Calculated properties

the splitting of surface-bound SiHCl3 into adsorbed SiHCl2 and one chlorine adatom on the silicon-terminated (10-12) face of TaSi2 precovered with 15.7 fluorine atoms per square nanometer (in-plane cell area 1.53 nm²) was studied in RPBE//rev-vdW-DF2 (remark: the layer has a lower arrangement that the search missed; the surface itself rearranges; counts from the reactant's rearranged layer; the top may be too high, as its layer is in a higher form than the reactant's; the search may have missed a lower arrangement of the layer; may include a further rebuilding of the surface; further bonds break past the saddle), where its transition-state energy referenced to the vapor-phase reactant equals 3.69 eV.
Within harmonic transition-state theory on RPBE//rev-vdW-DF2, Al(C2H5)Cl2* → Al(C2H5)Cl* + Cl* on the Al-terminated D0₂₃ ZrAl3(110) surface is found to have a log10 of the forward rate constant in s⁻¹ at 200 °C of 11.9, a log10 of the forward rate constant in s⁻¹ at 300 °C of 12.1, a log10 of the forward rate constant in s⁻¹ at 400 °C of 12.2, a base-10 logarithm of the per-site reverse rate constant in s⁻¹ at 300 °C and unit coverages of 10.6 and a log10 of the reactive sticking probability at 300 °C of 0.0.
Within rev-vdW-DF2//r²SCAN+rVV10, the reaction Mg-O-H* + SiMe3(NMe2) → Mg-O-SiMe3* + HNMe2 (next cycle's ligand exchange; following O-H* + MgCp2 → O-Mg(C5H5)* + CpH and then O-Mg(C5H5)* + H2O → O-Mg(OH)* + CpH; the grafted Mg is bonded to two O and one OH of the surface) on α-cristobalite SiO2(101) with 4.9 single silanols per nm² (1.63 nm² cell) (remark: r2SCAN+rVV10 missed its lab check on barriers; a higher saddle may lie on the way; the reference surface relaxed to a lower form; the saddle covers only part of the step; the starting fragment isn't quite the equation's) is found to have a forward barrier from the adsorbed state of 0.62 eV and an E(TS) − E(separated reactants) of -0.38 eV.
Within RPBE on r²SCAN geometries, a molybdenum interstitial defect (Mo_{i}) in Ni3 Si1 [Pm-3m] (remark: not checked against measurements; it pushes an atom of Ni off its site) is found to have a Mo defect formation energy (reference: elemental bulk Mo) of 4.26 eV.
Within PBEsol on HSE06 geometries, a zirconium–hafnium defect pair (Zr_{Al}–Hf_{Al}) in wurtzite AlN [P6_3mc] (charge -1, spin 1/2, about Cs symmetry, nucleus: Zr with 5 N at 2.11 to 2.67 Å, part of the defect and with the most spin) (remark: hardly checked against measurements for such a metal; the orbital term is left out, and may be large; the isotropic part lacks core polarization) is found to have a ⁹¹Zr anisotropic hyperfine coupling constant b (A∥ = a + 2b) of 9.68 MHz.
Sn-substituted InSb (F-43m, 6.25% Sn occupancy on the In site, 9.0×10²⁰ cm⁻³) (ordered neutral dopants, r2SCAN+rVV10 lattice parameters of the pristine host, spin-orbit coupling neglected) was studied in TASK on r²SCAN geometries (remark: not checked against measurements), where its VBM shift upon doping, with host-core alignment equals -0.062 eV, its VBM spectral weight equals 99 %, its Sn character of the VBM equals 1.0 %, its ΔE_CBM (doped minus undoped, host cores aligned) equals -0.203 eV, its Bloch character retained by the conduction band edge equals 94 % and its percentage contribution of tin to the conduction band minimum (CBM) equals 5.2 %.
A vacancy–gallium defect pair (V_{C}–Ga_{Si}) in 4H-SiC [P6_3mc] (4H polytype, charge 0, spin 1/2, on the hexagonal site of Si and the quasi-cubic site of C, about Cs symmetry, nucleus: Si with 4 C at 1.88 to 1.91 Å, 3.05 Å from the atom with the most spin) was studied in DFT-HSE06 (remark: the isotropic part lacks core polarization), where its ²⁹Si principal hyperfine coupling constant (smallest in magnitude) equals -18.9 MHz, its middle principal silicon-29 HFC value by magnitude equals -19.1 MHz and its silicon-29 hyperfine interaction along the principal axis of strongest coupling equals -26.4 MHz.
(La, Ga) co-substituted perovskite BaTiO3 (2 La on Ba sites and 2 Ga on Ti sites per 8 formula units) (single SQS, zero stress, space group Cm, pseudocubic a ≤ b ≤ c) was studied in DFT-PBEsol (remark: the same calculation in r2SCAN+rVV10 missed its lab check; the cell is polar, so this may be a frozen ferroelectric's response), where its soft-mode wavenumber along a equals 65 cm-1, its soft phonon frequency for polarization along b equals 131 cm-1, its frequency of the c-polarised soft phonon equals 131 cm-1, its soft-mode dielectric strength normalised to the sum over all polar phonons (E ∥ a) equals 0.53, its soft-mode fraction of the ionic dielectric tensor component ε_ion,bb equals 0.11 and its Δε_soft/ε_ion along c equals 0.11.
Within harmonic transition-state theory on r²SCAN+rVV10//rev-vdW-DF2, SiH2CH3* dissociation to CH3* and SiH2* on the mixed Ni/Si termination of NiSi(010) (b < a < c setting) (remark: the same calculation in rev-vdW-DF2 missed its lab check on barriers; a bond is so stretched that an adsorbate may be little more than its pieces) is found to have a log10 of the forward rate constant in s⁻¹ at 200 °C of 3.7, a log10 of the forward rate constant in s⁻¹ at 300 °C of 5.3 and a log10 of the forward rate constant in s⁻¹ at 400 °C of 6.4.
Within r²SCAN+rVV10, a copper substitutional on hafnium (Cu_{Hf}) in 1T-HfS2 [P-3m1] is found to have a nearest-neighbour distance d_NN of Cu (neighbour: S), charge -3 of 2.27 Å and an off-centre displacement of the Cu atom at charge -3 of 0.80 Å.
One He atom in TiSi2O6 in the amorphous state (at one cell's bottleneck, in a ring of 2 Ti, 4 Si and 6 O atoms, centred 2 Å from the nearest atom of the undisturbed glass, closest contact He to O 2.32 Å) was studied in r²SCAN+rVV10 (remark: not checked against measurements; a learned potential made the glass), where its bottleneck energy of the easiest permeation path through the glass, relative to the permeant in vacuum equals 0.26 eV and its ZPVE contribution to the permeation energy barrier equals 0.04 eV.
Within r²SCAN on HSE06 geometries, a vacancy–aluminum defect pair (V_{N}–Al_{B}) in h-BN [P6_3/mmc] (at the measured lattice, charge 0, spin 1/2, about C2 symmetry, nucleus: N with 3 B at 1.43 to 1.46 Å, 1.43 Å from the atom with the most spin, mean of 2 alike) is found to have a ¹⁴N quadrupole coupling constant e²qQ/h of -0.40 MHz and a Voronoi spin population of the atom of 0.003 electrons.
A gain peak (mostly the symmetric N-H stretch of weakly hydrogen-bonded NH2 bonded to Si) in the infrared difference spectrum (after less before, reacting groups only, field normal to the surface, 20 cm-1 line width) of the step N-H* + RuCp2 → N-Ru(C5H5)* + CpH on β-Si3N4(0001) with 6.0 NH2/nm² and 6.0 NH/nm² (in-plane cell area of 1.5 nm²) was studied in r²SCAN+rVV10 (remark: such values missed their lab check in r2SCAN+rVV10; the product may have lower forms), where its harmonic vibrational frequency equals 3455 cm-1.
Within PBE0-D3(BJ)//ωB97X-D3(BJ), the reactant complex of the gas-phase protolysis TaH2Cp2F + HF → TaHCp2F2 + H2 (singlet) (remark: not checked against measurements) is found to have an enthalpy relative to the separated reactants at 298 K of -54.2 kJ/mol.
The etch step *TiF + HF(g) → *TiF-F + H (on 1 O) (HF splitting its H-F bond) on fluorinated anatase TiO2(001) (F_term = 4.7 nm⁻²) (surface area of 1.28 nm² per cell) was studied in r²SCAN+rVV10 (remark: not checked against measurements; a higher saddle may lie on the way; the saddle covers only a later part of the step; the saddle covers only part of the step), where its energy barrier for the back reaction equals 0.76 eV.
Within rev-vdW-DF2, the reaction HfH(cyclo[CCHCHCHCH])(Cp)* → Hf(cyclo[CCHCHCHCH])(Cp)* + H* on Hf/N-terminated HfN(100) (remark: this method puts whole depositions too far uphill) is found to have a reaction energy relative to isolated adsorbed species, without coadsorbate interactions of 0.78 eV.
The substitutional Ni-Cl pair (both on Cu sites) in Cu [Fm-3m] (2.24 Å pair in a 108-site cell, parent sites 2.53 Å apart, 4 host atoms common to both first shells) was studied in DFT-r2SCAN, where its shortest chlorine-copper distance equals 2.49 Å and its Cl off-site displacement equals 0.35 Å.
Within DFT-r2SCAN, an Rh atom dissolved interstitially in amorphous Si2N2O (ground-state site in each structural model, averaged over models) (remark: not checked against measurements; a learned potential made the glass; the guest binds to a flaw of the glass in some cells; inside a band) is found to have a (+3/+2) triple donor level above the valence band of -1.18 eV.
Within DFT-r2SCAN, an In atom (bonded to 4 O; to 5 O without the defect; 2.75 Å from the defect) at an O vacancy (charge +2; the missing O was bonded to 1 In, 1 Ga and 1 Zn; nearest metals Zn at 2.5 Å, In at 2.8 Å, Ga at 2.9 Å, Ga at 3.2 Å and Zn at 3.3 Å) in In-Ga-Zn oxide (amorphous, 1:2:1 metal atomic ratio) (remark: such values missed their lab check, which had only other elements; a learned potential made the glass) is found to have a C_Q (e²qQ/h) of ¹¹⁵In of -268 MHz and a quadrupole asymmetry parameter η of 0.52.
Within LAK on r²SCAN geometries, an O atom (bonded to 4 Zn; 2.91 Å from the defect) at an O vacancy holding two H (charge 0; as two H on metals; the missing O was bonded to 4 Zn; nearest metals Zn at 1.6 Å, Zn at 1.8 Å, Zn at 2.3 Å, Zn at 2.6 Å and Zn at 3.4 Å) in amorphous Ga-Zn oxide (Ga:Zn = 1:2) (remark: such values missed their lab check; a learned potential made the glass) is found to have a ¹⁷O quadrupole coupling C_Q (eQV_zz/h) of 1.66 MHz.
Within RPBE on rescaled r²SCAN geometries, a freestanding nanowire (growth direction [110], diameter 0.45 nm) of Al1 Os1 [Pm-3m] (modeled as a periodic Al3Os2 cell of 5 atoms) (remark: partly reconstructed from the ideal cut) is found to have a DOS at E_F of 1.03 states/(eV atom).
Within HISS, an O dangling bond (backed by two Hf) near the interface of amorphous HfO2 on monolayer WSe2 (1.2 Å into the amorphous HfO2 from interface 2, total charge 0, reaction: O-H + H′2 → O-H′ + HH′) (remark: one path at one site in one model; an end point may not be fully relaxed; the path dips below its start; not checked against measurements) is found to have a ΔE = E_final − E_initial of 0.00 eV.
One impact of a neutral 50 eV Ar atom on initially clean Si(100)-p(2×2) buckled-dimer surface with F at a coverage of 13.5 × 10¹⁴ cm⁻² (incidence angle 0° from the normal, aiming point displaced 0.1 Å from the centre of the widest gap between the outermost atoms, closest approach of the incident line 1.44 Å to F 0.5 Å down and 0.89 Å to Si 3.5 Å down from the top, substrate temperature 0 K) was studied in r²SCAN molecular dynamics (remark: one trajectory, not a mean), where its distance of closest approach between the projectile and any F atom equals 1.71 Å, its distance of closest approach between the projectile and any Si atom equals 1.41 Å, its energy of the most energetic Si recoil in the target equals 28.55 eV and its energy of the most energetic F recoil in the target equals 3.38 eV.
Within RPBE, a single Hf adatom on Rh(110) (remark: the same calculation in r2SCAN+rVV10 missed its lab check on barriers; the adatom is metastable, as it's lower once it enters or rearranges the surface) is found to have a hopping barrier along the easiest diffusion direction of 0.265 eV, a surface migration energy by the hopping mechanism, second easiest direction of 1.616 eV and an E_a (exchange mechanism, adatom with surface atom) of 0.379 eV.